First-principles data

Task: estimate the hybrid DFT (HSE06) result for Cu2CdSnTe4 (space group I-42m) (-0.8% uniaxial strain along [001]).
Answer: theoretical min. direct gap 0.746 eV, strain energy per atom 0.221 meV per atom and uniaxial stress (+ tensile, − compressive) -0.288 GPa

Task: estimate the rVV10 result for Ag1 Te2 Y1 (space group R3m).
Answer: theoretical min. direct gap 0.601 eV

Q: What does DFT (r2SCAN) give for ordered Sc₀.₅In₀.₂₅Ga₀.₂₅N (space group Amm2) (under uniaxial strain of -1.2% in the [100] direction)?
A: The theoretical min. direct gap is 2.443 eV.

Q: What does hybrid DFT (HSE06) give for Ca2 F8 Sn1 (space group C2/m) (using the Sr₂SnF₈ cell parameters)?
A: The theoretical min. direct gap is 6.893 eV.

Task: estimate the optB88-vdW result for ordered CdIn₁.₅Ga₀.₅O₄ (space group R3̄m).
Answer: theoretical min. direct gap 1.092 eV

Q: What does DD-r2SCANH give for N2 Si1 Zn1 (space group R3̄m) (under uniaxial strain of +0.5% in the [0001] direction)?
A: The theoretical min. direct gap is 4.602 eV.

Task: estimate the hybrid DFT (HSE06) result for YSc2In2N5 (space group R-3m) (-0.75% biaxial strain in the (0001) plane).
Answer: theoretical min. direct gap 2.926 eV

Task: estimate the DFT (PBEsol) result for Hf1 O6 Si1 Sn2 (space group R3) (biaxial ε∥ = -1%, (0001) plane).
Answer: theoretical min. direct gap 3.204 eV

Q: What does hybrid DFT (HSE06) give for Al1 B2 N2 P1 (space group I4̄m2) (under uniaxial strain of -1.5% in the [110] direction)?
A: The theoretical min. direct gap is 2.270 eV.

Task: estimate the DFT (r2SCAN) result for Cs1 O1 (space group Cmce) (+2.25% [010] uniaxial strain, lateral dimensions fixed).
Answer: theoretical min. direct gap 2.197 eV

Task: estimate the evGW@r2SCAN result for ordered CuIn₀.₅Al₀.₅Se₂ (space group I4̄2m).
Answer: theoretical min. direct gap 0.851 eV

Q: What does hybrid DFT (HSE06) give for As1 Li2 Nb1 O6 (space group R3̄)?
A: The theoretical min. direct gap is 4.842 eV.

Q: What does optB86b-vdW give for tetragonal SrWO₄ (+1.5% [110] uniaxial strain, lateral dimensions fixed)?
A: The theoretical min. direct gap is 4.493 eV.

Q: What does DSH give for Rb2CsKAg4S4 (space group C2/m)?
A: The theoretical min. direct gap is 2.045 eV.

Task: estimate the vdW-DF-cx result for ordered Mg₀.₄Hg₀.₆Se₀.₂Te₀.₈ (space group R3m) (remark: doubtful: the gap is so narrow that the bands may be crossed or inverted).
Answer: theoretical min. direct gap 0.099 eV

Task: estimate the WC result for La2O2ClI (space group P4mm).
Answer: theoretical min. direct gap 3.416 eV